DFT results

[transition-state theory on optB88-vdW//r2SCAN+rVV10] bare TiN(100) surface, reaction [C6H6N]* + LaCp3 → C5H5* + [C6H6N]La(C5H5)2 (LaCp3 = tris(cyclopentadienyl)lanthanum) at a full inhibitor layer of aniline (bound by aniline → C6H6N* + ½ H2; 4.5 per nm²), surface cell area 1.78 nm², p = 10 Pa (remark: not checked against measurements; an inhibitor lifts off the surface, over an unknown barrier; from a constrained structure, not a true saddle; its electronic state is in doubt; with estimated vibrations): log10 of the first-order rate constant for reaction of the adsorbed species, in s⁻¹, at 250 °C = -15.6
[RPBE//r2SCAN+rVV10] clean Cu(111), reaction C4H7O2* → C4H7O* + O* at a full inhibitor layer of butanoic acid (bound by nPrCOOH → C4H7O2* + ½ H2; 6.1 per nm²), supercell area of 1.48 nm² (remark: r2SCAN+rVV10 missed its lab check on layers' densities and losses): activation energy barrier = 2.43 eV
[transition-state theory on r2SCAN+rVV10] clean Ru(0001), reaction HfCl4 → HfCl3* + Cl* at a full inhibitor layer of (dimethylamino)dimethyl(octyl)silane (bound by SiMe2(nOct)(NMe2) → SiC12H28N* + ½ H2; 1.9 per nm²), less one molecule per cell,, surface cell area 1.57 nm², p = 10 Pa (remark: not checked against measurements; from a constrained structure, not a true saddle; the inhibitors move aside, over an unknown barrier; the rate leaves out the wait in a deeper state, so may be far too fast; the reference layer relaxed to a lower form; the top may be a constrained point on the way into the layer; with estimated vibrations): log10 of net reaction events per site per second at 150 °C, disregarding competing reactions = 4.2, log10 of net reaction events per site per second at 250 °C, disregarding competing reactions = 4.1, log10 of net reaction events per site per second at 350 °C, disregarding competing reactions = 4.0
[transition-state theory on r2SCAN+rVV10] bare amorphous HfO2 surface, reaction Ru(tmm)(CO)3 → Ru(tmm)(CO)2* + CO (Ru(tmm)(CO)3 = tricarbonyl(trimethylenemethane)ruthenium) at a full inhibitor layer of butanethiol (bound by BuSH → C4H9S* + H*; 0.8 per nm²), surface cell area 1.19 nm², p = 10 Pa (remark: not checked against measurements; from a constrained structure, not a true saddle; one patch of a glass that a learned potential made; with estimated vibrations): log10 of the prefactor of the reaction from the adsorbed state in s⁻¹ at 250 °C = 12.2, log10 of the first-order rate constant for reaction of the adsorbed species, in s⁻¹, at 250 °C = -7.5
[transition-state theory on rev-vdW-DF2//r2SCAN+rVV10] clean W(110), reaction [C6H6N]* + Si(OH)(OtBu)3 → OH* + [C6H6N]Si(OtBu)3* (Si(OH)(OtBu)3 = tris(tert-butoxy)(hydroxy)silane) at a full inhibitor layer of aniline (bound by aniline → C6H6N* + ½ H2; 2.7 per nm²), surface cell area 1.48 nm², p = 10 Pa (remark: not checked against measurements; an unconfirmed saddle; the product can fall back, so it assumes a further step that takes 1 s; with estimated vibrations): log10 of net reaction events per site per second at 150 °C, disregarding competing reactions = -12.0, log10 of net reaction events per site per second at 250 °C, disregarding competing reactions = -11.9, log10 of net reaction events per site per second at 350 °C, disregarding competing reactions = -12.7
[transition-state theory on r2SCAN+rVV10] amorphous Si3N4 with 4.3 NH2 and 4.3 NH per nm², reaction N-H* + HfCp(NMe2)3 → N-Hf(C5H5)(NMe2)2* + HNMe2 (HfCp(NMe2)3 = (cyclopentadienyl)tris(dimethylamido)hafnium) at a full inhibitor layer of octylphosphonic acid (bound by OctPO3H2 + NH2* → PC8H18O3* + NH3; 4.3 per nm²), less one molecule per cell,, 1.16 nm² cell, gas at 10 Pa (remark: not checked against measurements; from a constrained structure, not a true saddle; its edge-sharing tetrahedra may be unusually reactive; one patch of a glass that a learned potential made; the final products' energy is unknown; the reference layer relaxed to a lower form; the slab has a lower form; with estimated vibrations): log10 of net reaction events per site per second at 150 °C, disregarding competing reactions = -71.9, log10 of net reaction events per site per second at 250 °C, disregarding competing reactions = -59.0, log10 of net reaction events per site per second at 350 °C, disregarding competing reactions = -50.2
[rev-vdW-DF2//r2SCAN+rVV10] amorphous SiO2 with 4.1 OH per 100 Å² of surface, reaction O-H* + Ru(EtCp)2 → O-Ru(EtCp)* + EtCpH (Ru(EtCp)2 = bis(ethylcyclopentadienyl)ruthenium) at a full inhibitor layer of benzoic acid (bound by PhCOOH + OH* → C7H5O2* + H2O; 3.4 per nm²), less one molecule per cell,, supercell area of 1.45 nm² (remark: not checked against measurements; one patch of a glass that a learned potential made; the slab has a lower form): ΔE‡ relative to the separated reactants = 2.63 eV, activation energy Ea referenced to the adsorbed state = 3.77 eV, adsorbed-product state energy with respect to the isolated reactants = 1.99 eV, reaction energy from the separated reactants to the separated products = 2.37 eV
[rev-vdW-DF2//r2SCAN+rVV10] bare cubic TaN(100), distorted, reaction HfCp(NMe2)3 → C11H22HfN3* + H* (by C-H scission, on the surface's metal atoms; HfCp(NMe2)3 = (cyclopentadienyl)tris(dimethylamido)hafnium), supercell area of 1.54 nm² (remark: not checked against measurements; a structure isn't fully relaxed; its electronic state is in doubt; the ideal slab's distortion is peculiar to this cell): adsorbed-product state energy with respect to the isolated reactants = -3.35 eV
[transition-state theory on r2SCAN+rVV10] (110) face of molybdenum with a half monolayer of atomic oxygen adsorbed in threefold hollow positions (2×1 periodicity), reaction [C4H9S]* + Ru(EtCp)2 → EtCp* + [C4H9S]Ru(EtCp) (Ru(EtCp)2 = bis(ethylcyclopentadienyl)ruthenium) at a full inhibitor layer of butanethiol (bound by BuSH → C4H9S* + ½ H2; 5.0 per nm²), less one molecule per cell,, surface cell area 1.82 nm², p = 10 Pa (remark: not checked against measurements; a higher saddle may lie on the way; from a constrained structure, not a true saddle; the reference layer relaxed to a lower form; with estimated vibrations): log10 of the prefactor of the reaction from the adsorbed state in s⁻¹ at 250 °C = 13.5, log10 of the first-order rate constant for reaction of the adsorbed species, in s⁻¹, at 250 °C = -19.1